Simulation summary

PBE+D3(BJ) gives VCl2 (vanadium(II) chloride) (C2/m, monoclinic) (+0.75% biaxial strain in the (001) plane) a largest spin moment on one atom of 2.385 μB, an energy relative to the unstrained cell of 0.213 meV/atom and a mean in-plane stress, positive in tension of 0.578 GPa.